At the r2SCAN level, Y2RuPt3Ge4 (P-4m2) shows a width of the hyperbolic frequency range of 0.00 eV and an avg. Im ε_inter for λ from 800 to 2500 nm of 31. According to HSE06, As2 Mg1 Pb2 (Cmc2_1, no. 36) has a calculated electronic band gap of 0.34 eV.